Calculated properties

1. ZnO, Va(Zn)–Va(O) center, charge 0, atom: Zn with 4 O at 1.89 to 2.02 Å, 3.1 Å from the defect: r²SCAN Bader charge of Zn (ground state) 1.27 e, change in the Bader charge of Zn (from the perfect crystal) 0.00 e
2. InGaZnO4 (P2/m), Al(Ga), Ga and Zn ordered in rows, charge 0, atom: Zn with 5 O at 1.97 to 2.38 Å, 3.2 Å from the defect: r²SCAN Bader charge of Zn (ground state) 1.33 e, change in the Bader charge of Zn (from the perfect crystal) 0.00 e
3. bare alpha-Al2O3 (0001), Zn atom (bonded to 2 C, and to O and Al of the surface) of intact adsorbed ZnEt2, coverage = 0.73/nm2: r2SCAN on r2SCAN+rVV10 geometries (remark: at best metastable, as a reacted form is lower) Bader charge of Zn (ground state) 1.07 e, Bader charge of Zn (with the core hole, counting its charge) 1.59 e, adsorbate's gain of Bader electrons with the core hole (which overstates the charge transfer) 0.20
4. ZrN (Fm-3m), vacancy-mediated migration of zinc, occupying the N lattice site, associated with a missing N atom: r²SCAN Bader charge of Zn (at the transition state) -1.13 e, magnetic moment of Zn (at the transition state) 0.0 μB, relaxation volume (at the transition state) 18.9 Å³, shortest Zn-N distance (at the transition state) 1.99 Å, shortest Zn-Zr distance (at the transition state) 2.44 Å